First-principles data

Task: estimate the RPA+ on HSE06's orbitals result for vanadium hopping between interstitial positions in silicon (neutral charge state, unpaired electrons: 1) (remark: If the spin changes on the way, to 5 unpaired electrons, the barrier in r2SCAN could be as low as 1.18 eV; In HSE06 the form with 5 unpaired electrons is 0.09 eV lower, and its own barrier is 1.00 eV; If the spin changes on the way, to 3 unpaired electrons, the barrier in r2SCAN could be as low as 1.38 eV; If the spin changes on the way, to 3 unpaired electrons, the barrier in HSE06 could be as low as 1.12 eV).
Answer: migration energy for three-dimensional diffusion 1.77 eV

Task: estimate the HSE06 result for Cl migration by the interstitial mechanism in Ge in Fd-3m (diamond-cubic, charge +1).
Answer: migration barrier in all three dimensions 1.89 eV